DFT results

Formula, Symmetry, Functional, Result
ScRh6P4, P-6, r²SCAN, theoretical density 8.48 g/cc; energy above the lowest-energy combination of other phases 46 meV per atom; E_coh per atom 5.52 eV per atom; D(EF) 0.39 per eV per atom
Ba2OTe, P4/nmm, r²SCAN, theoretical density 4.68 g/cc; energy above the lowest-energy combination of other phases 231 meV per atom; E_coh per atom 4.55 eV per atom
Ba4Cu3Mn2O4S4, Ibam, r²SCAN, theoretical density 5.69 g/cc; energy above the lowest-energy combination of other phases 73 meV per atom; E_coh per atom 4.75 eV per atom; D(EF) 0.13 per eV per atom
Ta3SiN4, Pm-3m, r²SCAN, theoretical density 12.29 g/cc; energy above the lowest-energy combination of other phases 782 meV per atom; E_coh per atom 6.49 eV per atom; D(EF) 0.37 per eV per atom